Computed values

crystal	case	theory	remark	result
amorphous InGaZnO4 with 6.9 OH per nm²	reaction O-GaEt2* + H2O → O-GaEt(OH)* + C2H6 (co-reactant's ligand exchange; following O-H* + GaEt3 → O-GaEt2* + C2H6; the grafted Ga is bonded to two O of the surface), 1.16 nm² cell	transition-state theory on r2SCAN+rVV10	this method missed its lab check on barriers; a lower path may exist; one patch of a glass that a learned potential made	log10(rate/s⁻¹) per free site from the gas at 1 Torr, 200 °C -2.0; log10(rate/s⁻¹) per free site from the gas at 1 Torr, 300 °C -1.4; log10(rate/s⁻¹) per free site from the gas at 1 Torr, 400 °C -0.9
α-quartz silicon(IV) oxide	nearest-neighbor Hf_Si–C_Si pair, charge +1, C1 symmetry, local vibrational mode: the 2nd highest of 2	HSE06 at r2SCAN's lattice	its lab check passed, but had no case like this	harmonic wavenumber 1518 cm⁻¹